{"compound": "C₁₂N₂₀Y₄", "space_group": "#1", "method": "r²SCAN+rVV10", "V/N [Å3/atom]": 13}
{"compound": "Al₂Si", "space_group": "#51", "method": "r2SCAN", "V/N [Å3/atom]": 17}